{"formula": "AuRu2Sc3", "sg": "No. 123", "xc": "r2SCAN", "volume [Å³/atom]": 17}
{"formula": "Pb2O3", "sg": "No. 14", "xc": "r2SCAN", "least Grüneisen parameter of a zone-centre line above 50 cm⁻¹": -1.41, "highest zone-centre line's Grüneisen parameter": 1.11, "highest zone-centre line's slope with pressure [cm⁻¹ per GPa]": 8.13, "highest vibration at Γ, without the longitudinal shift [cm⁻¹]": 565, "slope with pressure of the highest Raman-active line [cm⁻¹ per GPa]": 8.13, "bulk modulus under hydrostatic pressure [GPa]": 77}
{"formula": "CdRuY4", "sg": "No. 216", "xc": "r2SCAN", "density [g/cm³]": 5.98, "energy above competing phases [meV/atom]": 1, "cohesive energy [eV/atom]": 4.30, "states at Fermi level [per eV per atom]": 0.85}
{"formula": "Zn3Ag2Ca", "sg": "No. 191", "xc": "r2SCAN", "bulk modulus [GPa]": 76}